DSH run on C18H12ClN3O3 (P-1) finished: theoretical band gap = 4.13 eV
r2SCAN+D3(BJ) run on orthorhombic C₂H₂N₂S₂ (Pbca, orthorhombic), at 1.5 GPa finished: theoretical band gap = 2.94 eV